Computed values

ZnxCd1−xS (x = 0.109) (space group #216), random substitutional alloy
functional: r2SCAN
enthalpy of mixing: 5.4 meV atom⁻¹
regular-solution interaction parameter: 0.112 eV per shared site
calculated density: 4.69 g/cm^3
excess volume over the linear Vegard interpolation between end members: -0.2 %

SrCuTexS1−xF (x = 0.233) (space group #129), random substitutional alloy
functional: r2SCAN
enthalpy of mixing: 12.2 meV atom⁻¹
regular-solution interaction parameter: 0.274 eV per shared site
calculated density: 5.22 g/cm^3
excess volume over the linear Vegard interpolation between end members: 1.2 %

Mo0.75V2.25Ge (space group #223), random substitutional alloy
functional: r2SCAN
enthalpy of mixing: -45.1 meV atom⁻¹
regular-solution interaction parameter: -0.321 eV per shared site
net spin magnetic moment per atom: 0.00 μ_B/atom
calculated density: 7.86 g/cm^3
excess volume over the linear Vegard interpolation between end members: 0.0 %

GexTi1−xO2 (x = 0.619) (space group #136), random substitutional alloy
functional: r2SCAN
enthalpy of mixing: 21.9 meV atom⁻¹
regular-solution interaction parameter: 0.279 eV per shared site
calculated density: 5.41 g/cm^3
excess volume over the linear Vegard interpolation between end members: 0.3 %

TixZr1−xS2 (x = 0.897) (space group #164), random substitutional alloy
functional: r2SCAN+rVV10
enthalpy of mixing: 7.5 meV atom⁻¹
regular-solution interaction parameter: 0.244 eV per shared site
calculated density: 3.28 g/cm^3
excess volume over the linear Vegard interpolation between end members: 0.1 %

YxCa1−xTiO3 (x = 0.75) (space group #62), random substitutional alloy
functional: r2SCAN+U
enthalpy of mixing: 0.9 meV atom⁻¹
regular-solution interaction parameter: 0.025 eV per shared site
net spin magnetic moment per atom: 0.15 μ_B/atom
calculated density: 4.97 g/cm^3
excess volume over the linear Vegard interpolation between end members: 0.1 %

GexCr1−xTe (x = 0.867) (space group #160), random substitutional alloy
functional: r2SCAN+rVV10
enthalpy of mixing: 24.9 meV atom⁻¹
regular-solution interaction parameter: 0.431 eV per shared site
net spin magnetic moment per atom: 0.27 μ_B/atom
calculated density: 6.25 g/cm^3
excess volume over the linear Vegard interpolation between end members: -1.4 %

GaSe1−xSx (x = 0.75) (space group #194), random substitutional alloy
functional: r2SCAN+rVV10
enthalpy of mixing: 3.6 meV atom⁻¹
regular-solution interaction parameter: 0.039 eV per shared site
calculated density: 4.21 g/cm^3
excess volume over the linear Vegard interpolation between end members: 0.3 %

GaSb1−xAsx (x = 0.511) (space group #216), random substitutional alloy
functional: r2SCAN+rVV10
enthalpy of mixing: 25.4 meV atom⁻¹
regular-solution interaction parameter: 0.203 eV per shared site
calculated density: 5.50 g/cm^3
excess volume over the linear Vegard interpolation between end members: 0.0 %

Zn0.733Pd0.267S (space group F-43m), random alloy
functional: r2SCAN
enthalpy of mixing: 47.6 meV atom⁻¹
regular-solution interaction parameter: 0.487 eV per shared site
net spin magnetic moment per atom: 0.04 μ_B/atom
calculated density: 4.67 g/cm^3
excess volume over the linear Vegard interpolation between end members: -1.4 %

MoxSn1−xS2 (x = 0.641) (space group #160), random substitutional alloy
functional: r2SCAN+rVV10
enthalpy of mixing: 161.1 meV atom⁻¹
regular-solution interaction parameter: 2.101 eV per shared site
calculated density: 4.68 g/cm^3
excess volume over the linear Vegard interpolation between end members: 1.6 %

ZnSi0.75Ge0.25N2 (space group Pna21), random alloy
functional: r2SCAN
enthalpy of mixing: 5.4 meV atom⁻¹
regular-solution interaction parameter: 0.115 eV per shared site
calculated density: 5.23 g/cm^3
excess volume over the linear Vegard interpolation between end members: 0.0 %

CaxLa1−xVO3 (x = 0.25) (space group #62), random substitutional alloy
functional: r2SCAN+U
enthalpy of mixing: -1.6 meV atom⁻¹
regular-solution interaction parameter: -0.043 eV per shared site
calculated density: 5.99 g/cm^3
excess volume over the linear Vegard interpolation between end members: 0.2 %

SrGa1.5Al2.5O7 (space group #15), random substitutional alloy
functional: r2SCAN
enthalpy of mixing: 2.8 meV atom⁻¹
regular-solution interaction parameter: 0.036 eV per shared site
calculated density: 3.81 g/cm^3
excess volume over the linear Vegard interpolation between end members: 0.0 %

As1.267Sb0.733Te3 (space group R-3m), random alloy
functional: r2SCAN+rVV10
enthalpy of mixing: 8.5 meV atom⁻¹
regular-solution interaction parameter: 0.091 eV per shared site
calculated density: 6.22 g/cm^3
excess volume over the linear Vegard interpolation between end members: 1.0 %

InxGa1−xSe (x = 0.375) (space group #187), random substitutional alloy
functional: r2SCAN+rVV10
enthalpy of mixing: 12.3 meV atom⁻¹
regular-solution interaction parameter: 0.105 eV per shared site
calculated density: 5.21 g/cm^3
excess volume over the linear Vegard interpolation between end members: 0.4 %

BaxCa1−xAl4 (x = 0.5) (space group #139), random substitutional alloy
functional: r2SCAN
enthalpy of mixing: 6.8 meV atom⁻¹
regular-solution interaction parameter: 0.137 eV per shared site
calculated density: 2.93 g/cm^3
excess volume over the linear Vegard interpolation between end members: 0.0 %

HfxTi1−xS3 (x = 0.5) (space group #11), random substitutional alloy
functional: r2SCAN+rVV10
enthalpy of mixing: 6.5 meV atom⁻¹
regular-solution interaction parameter: 0.104 eV per shared site
calculated density: 4.44 g/cm^3
excess volume over the linear Vegard interpolation between end members: 0.4 %

Cu2Hg0.25Mn0.75SnS4 (space group I-42m), random alloy
functional: r2SCAN
enthalpy of mixing: 1.2 meV atom⁻¹
regular-solution interaction parameter: 0.050 eV per shared site
net spin magnetic moment per atom: 0.00 μ_B/atom
calculated density: 4.70 g/cm^3
excess volume over the linear Vegard interpolation between end members: -0.1 %

ScInSi2O7 (space group C2/m), random alloy
functional: r2SCAN
enthalpy of mixing: 2.1 meV atom⁻¹
regular-solution interaction parameter: 0.046 eV per shared site
calculated density: 4.21 g/cm^3
excess volume over the linear Vegard interpolation between end members: 0.1 %

Nb2.25V0.75B2 (space group P4/mbm), random alloy
functional: r2SCAN
enthalpy of mixing: 55.2 meV atom⁻¹
regular-solution interaction parameter: 0.490 eV per shared site
calculated density: 7.43 g/cm^3
excess volume over the linear Vegard interpolation between end members: 0.9 %

Sn0.75Mn0.25S (space group Pnma), random alloy
functional: r2SCAN+rVV10
remark: The cell didn't keep the structure that is given, since its atoms moved up to 1.4 Å from their sites, so its values are those of a distorted form
enthalpy of mixing: 84.5 meV atom⁻¹
regular-solution interaction parameter: 0.901 eV per shared site
net spin magnetic moment per atom: 0.00 μ_B/atom
calculated density: 4.77 g/cm^3
excess volume over the linear Vegard interpolation between end members: 4.3 %

Sr3V0.5Mn1.5O7 (space group #139), random substitutional alloy
functional: r2SCAN+U
enthalpy of mixing: -11.2 meV atom⁻¹
regular-solution interaction parameter: -0.359 eV per shared site
calculated density: 5.40 g/cm^3
excess volume over the linear Vegard interpolation between end members: 1.5 %

Co1−xAlx (x = 0.508) (space group #225), random substitutional alloy
functional: r2SCAN
remark: The cell didn't keep the structure that is given, since it was strained by 26%, so its values are those of a distorted form
enthalpy of mixing: -194.8 meV atom⁻¹
regular-solution interaction parameter: -0.779 eV per shared site
net spin magnetic moment per atom: 0.64 μ_B/atom
calculated density: 5.70 g/cm^3
excess volume over the linear Vegard interpolation between end members: 1.4 %